1. interstitial H at the GeO2/Ge(001) interface, 1.55×10¹⁴ cm⁻²: DFT-r2SCAN (remark: a nearly equal site gives another shift; energies inside the insulator are largely the cost of charging the slab; an idealized interface; this method failed its lab check) ΔE (main interface site → interstitial site in Ge interior) 0.95 eV, energy at an interstitial site in the interface with respect to the main interfacial site 0.00 eV, energy difference, bulk interstitial in GeO2 minus principal interface site 0.67 eV